adsorbed atomic Ni on Al-terminated NiAl(100) was studied in rev-vdW-DF2, where its shortest interfacial Ni–Al bond, adsorbate Ni to surface Al equals 2.36 Å.